Calculated properties

When CoH6Y (space group R-3m) is calculated with GAM, the lowest zone-center optical phonon frequency (negative if imaginary) is 23.80 cm⁻¹, the mean clamped-ion dielectric constant is 8.623, the n_avg (long-wavelength limit, mean over directions) is 2.937 and the n_e − n_o is 0.181.
When ordered LiMg0.5Hg0.5F3 (space group R3) (uniaxial [0001] strain of +3%) is calculated with DFT (r2SCAN), the lowest zone-center optical phonon frequency (negative if imaginary) is 100.5 cm⁻¹, the mean clamped-ion dielectric constant is 2.374, the n_avg (long-wavelength limit, mean over directions) is 1.541 and the n_e − n_o is -0.010.
When CoCrFeSi (space group F-43m) is calculated with SevenNet-0 (machine-learned potential), the lowest zone-center optical phonon frequency (negative if imaginary) is 137.1 cm⁻¹.
When ordered In0.6Al0.4P0.6Sb0.4 (space group R3m) (under +0.75% shear between [11-20] and [0001]) is calculated with DFT-PBEsol, the lowest zone-center optical phonon frequency (negative if imaginary) is 28.22 cm⁻¹.
When ordered Ge0.625Si0.375 (space group R3m) is calculated with Tersoff (force field), the lowest zone-center optical phonon frequency (negative if imaginary) is 79.32 cm⁻¹.
When MoTi5 (space group Cmmm) is calculated with PET-MAD-S 1.6 (machine-learned potential), the lowest zone-center optical phonon frequency (negative if imaginary) is 109.8 cm⁻¹.
We ran MACE-MPA-0 (machine-learned potential) on Zn2ScGa3O8 (space group R-3m) and found that its lowest zone-center optical phonon frequency (negative if imaginary) is 112.1 cm⁻¹.
When Ba2HgAuAs2 (space group P-6m2) is calculated with SevenNet-0 (machine-learned potential), the lowest zone-center optical phonon frequency (negative if imaginary) is -35.38 cm⁻¹.